ZrSiO4 (space group I41/amd), In migration by the interstitial mechanism, path: the lowest for long-range travel along one line, charge +1 by HSE06 (remark: not checked against measurements) → lowest principal value of the elastic dipole difference, saddle point minus orientation-averaged ground state (positive = expansive) -0.8 eV, intermediate principal value of the saddle-point elastic dipole tensor relative to the orientation-averaged ground state (positive = expansive) -0.1 eV, maximum eigenvalue of the elastic dipole difference P_saddle − ⟨Pgs⟩, with ⟨ ⟩ the average over orientations (positive = expansive) 2.6 eV
amorphous In-Ga mixed oxide with a molar In-to-Ga ratio of 1:2, O atom (neighbours Ga at 1.84 Å (which has 4 O), In at 2.08 Å (5 O), In at 2.27 Å (5 O)), defect-free, quenched sample 7, 1 eV broadening, energy scale calibrated to ZnO's measured peak by r2SCAN with a full core hole (remark: not checked against measurements; a learned potential made the glass) → absolute height of the 1st of 3 peaks in the oxygen K-edge absorption spectrum 0.74 Mb, O K-edge absorption cross section at the 2nd of 3 peaks 0.90 Mb, oxygen K-edge X-ray absorption cross section at peak 3 of 3 0.65 Mb
Al,H-codoped monoclinic ZrO2 (P21/c) with Al on 6.25% of cation sites and H on 3.12% of anion sites, stress-free, one quasi-random Zr30Al2O62H2 cell by r2SCAN+rVV10 (remark: not checked against measurements) → pseudocubic short-axis length 5.137 angstrom, pseudocubic lattice parameter bpc, with apc ≤ bpc ≤ cpc 5.181 angstrom, maximum pseudocubic lattice parameter 5.290 angstrom
h-BN (space group P63/mmc), O–vacancy complex (O_N–Va_B), at the measured lattice, charge -2, C2 symmetry, atom: the defect's O, with 2 B as neighbours by r2SCAN → ωE (stiffest axis, all other atoms clamped) 968 1/cm, single-atom vibrational frequency along the axis of intermediate stiffness with all other atoms frozen 672 1/cm, lowest principal Einstein frequency of the atom with the rest of the lattice held fixed 296 1/cm
one additional Ag atom in an H-free amorphous SiOC network with 9% C, charge 0, mean over cells by r2SCAN (remark: not checked against measurements; the glass is a bond-switching model; a lower path may be missing) → energy barrier to migrate 10 Å from the most stable site 0.92 eV
Cu at the Σ5 CSL twist boundary on the (001) plane of fcc Ir, substituting for Ir, 2.71 solute atoms per nm² by PBEsol + Landauer transport (remark: the same calculation in r2SCAN missed its lab check on pure metals' clean boundaries; may not be converged) → impurity-induced excess boundary resistance (resistance × area) 0.128 fΩ m², specific resistance 0.729 fΩ m², average electron reflection coefficient 59.8 %, area-normalised Landauer conductance, G/A 0.8201 ×10¹⁵ S/m²
a Si dangling bond (backed by three O) with P in place of the Si near the interface of SiO2 on Si0.75Ge0.25(001) strained to Si, 3.6 Å into the amorphous SiO2 from interface 2 by HSE06 (remark: one site in one model) → net spin magnetic moment in charge state 0 0.00 Bohr magnetons, shortest bond length of the P atom, to O, charge state 0 1.617 angstrom, intrinsic atomic orbital charge, P atom, q = 0 1.31 e
the aqueous cleavage of the Zn-O bond of Zn(OH)(H2O)2-OIn(OH)2(H2O) (a cluster model of an oxide of In, Ga, Zn or Sn, such as IGZO or ITO) by H3PO4, 3 further explicit waters, etchant at 1 mol/L, a path on which the metal first binds the new group by LC-ωPBE-D3(BJ)/SMD//B3LYP-D4 (remark: this method missed its lab check; the change with temperature is unreliable; a lower path may exist; the metal has fewer neighbors than in many solids, so may react far more easily than its film; the metal may hold too few waters; ωB97M-V's barriers on metals are below measured ones; forms with a further bridge, which can be much lower, were left out) → lg(k/s⁻¹) per bond from Eyring theory at 80 °C and c(etchant) = 1 mol/L 8.0, lg(k/s⁻¹) per bond from Eyring theory at 160 °C and c(etchant) = 1 mol/L 9.0